Computed values

* Nb$_{2}$CuZn$_{3}$ (10$\bar{1}$0) surface (space group P6$_{3}$/mmc, No. 194), 4.3 Å film: HSE06 (remark: doubtful) work function 4.08 eV
* Mg4AgIn5 (space group P4/mmm), (110) surface, 4.5 Å film: HSE03 work function 3.96 eV
* Sc$_{3}$NiZn$_{2}$ (010) surface (space group Cmmm, No. 65), 6.9 Å film: HSE06 work function 4.01 eV
* Mg3Y3PdCu2 (space group P-62m), (10-10) surface, 6.4 Å film: PBEsol work function 3.06 eV
* PdAu$_{6}$In$_{2}$ (001) surface (space group C2/m, No. 12), 8.0 Å film: r²SCAN+SOC work function 5.01 eV
* Ba$_{2}$CuZn (010) surface (space group Amm2, No. 38), 14.0 Å film: HSE06 work function 2.54 eV
* Ba5Ca (space group P-62m), (10-10) surface, 6.4 Å film: HSE12s (remark: doubtful: the cells may differ in a second way, such as a distortion that only some of them made, so their differences needn't come from the stated change) work function 2.35 eV
* TaNbVW (110) surface (space group F$\bar{4}$3m, No. 216), 6.7 Å film: HISS+SOC work function 4.99 eV
* Fe$_{3}$Ir (100) surface (space group Pmmn, No. 59), 4.0 Å film: PBEsol work function 5.08 eV
* CoPdSn2 (space group P-3m1), (10-10) surface, 13.6 Å film: r2SCAN work function 4.25 eV
* Pt5Ag4 (space group I4/mmm), (110) surface, 12.0 Å film: r2SCAN work function 4.90 eV
* Ti6Bi2N (space group P-3m1), (0001) surface, 19.2 Å film: vdW-DF2 work function 4.21 eV